Computed values

According to GGA-PBE, Ga₂AlN₃ in P3m1 (+2% biaxial strain in the (0001) plane) has a mh* (harmonic average over directions) of 0.467 m₀, a strain energy of 11.47 meV per atom and an average of the two in-plane principal stresses (tension taken as positive) of 8.011 GPa. At the DFT-LDA level, MgPbSe₂ in R3m shows a mh* (harmonic average over directions) of 0.593 m₀. According to GGA-PBEsol, MgSiO₃ (magnesium metasilicate) in C2/m (+1.5% biaxial strain in the (001) plane) has a mh* (harmonic average over directions) of 2.646 m₀, a strain energy of 3.764 meV per atom and an average of the two in-plane principal stresses (tension taken as positive) of 4.233 GPa. According to PBE+D3, In₃Ga₂AlN₆ in Cm has a mh* (harmonic average over directions) of 0.286 m₀. At the GGA-PBEsol level, SrLa3As3S in P-6m2 shows a mh* (harmonic average over directions) of 0.336 m₀. According to GGA-PBEsol, Sr₂ScNbO₆ in I4/m (+3% uniaxial strain along [100]) (remark: doubtful) has a mh* (harmonic average over directions) of 2.069 m₀. At the r2SCAN meta-GGA level, Sr₂CdWO₆ in Imm2 (remark: doubtful) shows a mh* (harmonic average over directions) of 0.653 m₀. At the r2SCAN meta-GGA level, cubic SrTiO3 in Pm-3m (+2% uniaxial strain along [001], other dimensions held) (remark: doubtful) shows a mh* (harmonic average over directions) of 1.183 m₀. According to SCAN, SnSiO4 in Cmmm (at 6 GPa) has a mh* (harmonic average over directions) of 1.379 m₀. At the LAK level, Sr₂AlSbO₆ in Fm-3m (remark: doubtful) shows a mh* (harmonic average over directions) of 0.990 m₀. According to RPBE, hexagonal gallium phosphide (-0.5% biaxial strain in the (0001) plane) has a mh* (harmonic average over directions) of 0.249 m₀. When unstrained GaP (cubic, F-43m) is measured, the hole mass is 0.6 m_e. According to GGA-PBEsol, Ti₂Pd₂AlP in R3m has a mh* (harmonic average over directions) of 0.767 m₀. At the PBE+D3(BJ) level, MgCd₂Zn₃O₆ in P3m1 (remark: doubtful: the gap is so narrow that the bands may be inverted) shows a mh* (harmonic average over directions) of 0.476 m₀. At the GGA-PBEsol level, ZnSnO3 in R32 shows a mh* (harmonic average over directions) of 1.598 m₀. According to GGA-PBE, ordered Hf₀.₂₅Ti₀.₇₅O₂ in Pmmm has a mh* (harmonic average over directions) of 2.488 m₀. At the DFT-LDA level, ordered In₀.₅Ga₁.₅O₃ in R3 (+3% biaxial strain in the (0001) plane, other dimensions held) (remark: doubtful) shows a mh* (harmonic average over directions) of 1.737 m₀ and a strain energy of 28.75 meV per atom.